amorphous InGaZnO4 (cooled at 3 K/ps), Zn atom (bonded to 4 O; 3.31 Å from the defect) at an O vacancy holding one H (charge -1; as H on metal; the missing O was bonded to 1 In, 1 Ga and 2 Zn; nearest metals Zn at 1.6 Å, Zn at 1.9 Å, Ga at 2.2 Å, In at 2.6 Å and Ga at 3.0 Å) by LAK on r²SCAN geometries (remark: such values missed their lab check; a learned potential made the glass; metals trap two of the electrons, and in HSE06 such forms are almost never as stable as charge +1; the sign means little, as η is near 1) -> QCC C_Q for Zn-67 25.5 MHz